DFT results

At the ωB97X-D3(BJ) level, the gas-phase insertion reaction of GeH2 with TaCl5 giving Ta(GeH2Cl)Cl4 (remark: the bond is only partly broken in the product) shows a reaction entropy at 298 K and 1 bar of -154.9 J/(mol K) and a zero-point contribution to the reaction enthalpy of 14.6 kJ/mol.

According to ωB97X-D3(BJ), gas-phase SiH2Cl2 oxidative addition at (acac)Ir(COD) forming (acac)IrH(SiHCl2)(COD) (acac: acetylacetonate, cod: 1,5-cyclooctadiene) has a reaction entropy at 298 K and 1 bar of -180.4 J/(mol K) and a zero-point contribution to the reaction enthalpy of 7.7 kJ/mol.